Calculated properties

According to r²SCAN, Ga5NiSc (#123) has an E_form of -0.47 eV/atom.
According to r²SCAN, V2La3N6 (#139) has an E_form of -1.53 eV/atom.
According to r²SCAN, V5Se8 (#12) has an E_form of -0.98 eV/atom.
According to r2SCAN+rVV10, HoTiO3Cl (C2/m) has an E_form of -3.43 eV/atom.